Simulation summary

| Compound | Symmetry | System | Functional | Result |
|---|---|---|---|---|
| PdAgC2 | P63/mmc | on the lattice of PdAgO2 | HSE06 hybrid DFT | computed band gap 0.00 eV |
| MoGa2Al | I4/mmm | - | r²SCAN+SOC | energy of formation -0.13 eV per atom |
| tetragonal CdMg$_2$SeTe$_2$ | I$\bar{4}$m2 | - | PET-OMAD-S (machine-learned potential) | lowest optical phonon at the zone centre (negative if imaginary) 37.65 cm⁻¹ |
| hexagonal Hf$_3$ZrV$_2$N$_6$ | P$\bar{6}$m2 | on the lattice of Hf3ZrNb2N6 | SCAN | density of states within about 0.4 eV of the Fermi level 0.511 states/eV per atom |